Calculated properties

r²SCAN+D3(BJ)-ATM run on calcium metatantalate (CaTa2O6) [C2/m], (010) facet, 5.7 Å thick film finished: ionisation energy = 6.63 eV
optB88-vdW run on AgBaBiS3 [P21/m], (001) facet, 8.8 Å thick film finished: ionisation energy = 5.45 eV
MVS run on Ti3Te4 [C2/m], (110) surface, 7.1 Å film finished: ionisation energy = 4.69 eV
HSEsol run on BrHSTl2, film with its surfaces parallel to the (100) planes, with a thickness of about 12 Å, orientation given in the ordered crystal's own axes finished: ionisation energy = 5.31 eV